Calculated properties

According to r²SCAN on HSE06 geometries, vanadium (V, which isn't a vacancy) on Mg's site in MgO (Fm-3m) (charge +1, spin 1, about D4h symmetry) has a summed spin population Σρ(Mg) of 0.01 electrons, a summed spin population Σρ(O) of 0.15 electrons and a summed spin population Σρ(V) of 1.83 electrons.